DFT results

Crystal, Space group, Method, Result
La2Rh4InSn3, #115, r²SCAN, bulk resistivity times mean free path along the axis where the product is largest 37.0 ×10⁻¹⁶ Ω m²
La2AuZn3, #25, r²SCAN, Re(ε) at 633 nm -8.4; ε″(633 nm) 13